Within BEEF-vdW, ordered In0.5Ga0.5P in P3m1 is found to have a lowest optical phonon at the zone centre (negative if imaginary) of 66.24 cm⁻¹.